Calculated properties

Calculations on Sc$_2$PN [P4/mmm] (1.5 GPa) with PET-OMat-S (machine-learned potential) yield a volume of 15.2 Å³ per atom.